## antipolar orthorhombic (Pbca) Hf0.5Zr0.5O2 with Gd on 3.12% of the cation sites and Ta on 3.12% of the cation sites, stress-free, one quasi-random Hf15Zr15GdTaO64 cell
r2SCAN+rVV10 results
ECN of Ta: 6.7
mean Ta bond length: 2.051 Å
ECN of O: 3.4
mean O bond length: 2.139 Å

## a 4-atom Cu cluster on α-cristobalite SiO2(101) with 4.9 single silanols per nm², lowest heaped or upright form
r2SCAN+rVV10 results
shortest Cu-Cu distance in the cluster: 2.25 Å
minimum distance to surface O atoms: 2.01 Å
Bader net charge on the supported cluster (positive = electron-deficient): 0.06 e
cluster net spin magnetic moment from Hirshfeld analysis: 0.0 μ_B
cluster adhesion energy referenced to the unrelaxed gas-phase cluster in its supported shape (positive means bound): 2.03 eV

## MoOBr₃ surface species on a Mo₃Si(110) slab with silicon termination
optB88-vdW//rev-vdW-DF2 results
remark: the same calculation in rev-vdW-DF2 missed its lab check; some starts fell apart, so it may be short-lived
adsorbate binding energy (negative = attractive): -3.53 eV
E_f (vs. Mo(s), HBr(g), H₂O(g), H₂(g)): -4.55 eV

## As + Ta system (two neutral atoms in free space), lowest state found, repulsive part of V(R), classical collision of moving Ta with stationary As, lab-frame projectile energy
scalar-relativistic r2SCAN results
remark: not checked against measurements
nuclear stopping cross-section Sn(E) at E = 342 eV: 660 eV Å²
nuclear stopping cross-section Sn(E) at E = 1025 eV: 1270 eV Å²
nuclear stopping cross-section Sn(E) at E = 3415 eV: 2380 eV Å²
nuclear stopping cross-section Sn(E) at E = 10245 eV: 4020 eV Å²

## adsorbed titanium atom on freestanding single-layer arsenene (β phase)
r2SCAN+rVV10 results
remark: depends on the cell's size; not checked against measurements
charge-neutral formation energy, hcp Ti reference: 0.99 eV

## 4H-carborundum in P6₃mc, Sn_C, 4H, hexagonal carbon site, +2 charge state, defect density 1e20 cm⁻³, electron-phonon scattering neglected
r2SCAN + T-matrix and Boltzmann transport results
remark: this method missed its lab check on dopants that give free carriers; rough, as its electronic state depends on the k-points
average phonon-defect relaxation rate 1/τ at 2 THz, mass mismatch only: 1.3 ns⁻¹
average phonon-defect relaxation rate 1/τ at 3 THz, mass mismatch only: 11 ns⁻¹
average phonon-defect relaxation rate 1/τ at 4 THz, mass mismatch only: 78 ns⁻¹
average phonon-defect relaxation rate 1/τ at 6 THz, mass mismatch only: 310 ns⁻¹
average phonon-defect relaxation rate 1/τ at 8 THz, mass mismatch only: 79 ns⁻¹
average phonon-defect relaxation rate 1/τ at 12 THz, mass mismatch only: 76 ns⁻¹

## dissociative electron attachment to gas-phase BCl₂(O₂CH) forming O₂CH⁻ and BCl₂
r2SCAN-D4//ωB97X-D3(BJ) results
remark: not checked against measurements
Eth (thermochemical, 0 K): 1.90 eV

## the gas-phase dissociation TeH(vinyl)⁺ → Te(vinyl) + H⁺
ωB97M-V//ωB97X-D3(BJ) results
remark: not checked against measurements
ΔE_diss(0 K): 7.91 eV

## solution-phase reaction HF + [GeF₃(OH)₃]²⁻ → H₂O + [GeF₄(OH)₂]²⁻ (solvent: water)
LC-ωPBE-D3(BJ)/SMD//B3LYP-D4 with no outer waters results
remark: not checked against measurements, and ωB97M-V/SMD's mean absolute error on binding constants is 8.1 log units
log K at 25 °C: 10.0

## indium zinc oxide (amorphous, 1 In per 3 Zn), Zn atom (bonded to 4 O; to 5 O without the defect; 3.90 Å from the defect) at an O vacancy holding two H (charge +2; as one H on metal and a hydroxyl; the missing O was bonded to 1 In and 3 Zn; nearest metals Zn at 1.9 Å, Zn at 1.9 Å, In at 2.4 Å, Zn at 2.5 Å and Zn at 3.0 Å)
LAK on r2SCAN geometries results
remark: such values missed their lab check; a learned potential made the glass; the sign means little, as η is near 1
⁶⁷Zn quadrupole coupling constant (C_Q): 18.4 MHz

## AlN (wurtzite), Sc content 8.33% of cation sites, (0001)-oriented film at 0% biaxial strain, single Al₄₄Sc₄N₄₈ special quasirandom structure, lowest unconstrained polarization-switching path found for 48 formula units
LDA results
remark: not checked against measurements
ΔEsw (switching barrier): 85.0 meV per formula unit

## bare Cu2O(111), ordered monolayer of the carboxylic acid C9H18O2 (R-COOH → RCOO* + H*, R = octyl, H* on a surface anion), 3.23 molecules per nm², 1 per cell
r2SCAN+rVV10 on rev-vdW-DF2 geometries results
remark: not checked against measurements; a non-stoichiometric surface may be more stable; protons moved, so the layer isn't quite the equation's product; includes a rearrangement of the surface
grafting energy per molecule from the vapour onto the ungrafted surface (favourable when negative): -2.17 eV

## Ne + Cs system (two neutral atoms in free space), lowest electronic state found, relative to the separated-atom limit
scalar-relativistic ωB97M-V results
remark: not checked against measurements
interatomic potential at 1.2 Å: 42.50 eV
interatomic potential at 1.3 Å: 29.81 eV
interatomic potential at 1.4 Å: 21.35 eV
interatomic potential at 1.5 Å: 15.43 eV
interatomic potential at 1.6 Å: 11.14 eV
interatomic potential at 1.8 Å: 5.692 eV

## unpassivated, adsorbate-free Si(001) surface, 2×1, reaction SiH2Br2(g) → SiH2Br* + Br* (dissociative adsorption; the two halves go to the two atoms of one dimer) at whichever two nearby dimer atoms give the lowest path (bare Si and bare Si), surface cell area 2.36 nm²
transition-state theory on HSE06-D3(BJ)//r2SCAN+rVV10 results
remark: r2SCAN+rVV10 missed its lab check on barriers
log10(rate/s⁻¹) per free site from the gas at 1 Torr, 600 °C: 4.4
log10(rate/s⁻¹) per free site from the gas at 1 Torr, 800 °C: 3.8
log10(rate/s⁻¹) per free site from the gas at 1 Torr, 1000 °C: 3.4

## adsorbed CH₂OH on Ir(111)
RPBE//rev-vdW-DF2 results
remark: the same calculation in rev-vdW-DF2 missed its lab check
reaction energy to form it from the gases CH₄, H₂O and H₂: 1.61 eV

## reaction RhCp(CO)2* → Rh(CO)2* + (Cp)* on Rh(111)
rev-vdW-DF2 results
remark: this method missed its lab check; it probably has a faster way to split; DFT didn't follow the whole path
activation barrier relative to the adsorbed reactant: 0.44 eV
Ea,app (from the gas-phase reactant): -2.74 eV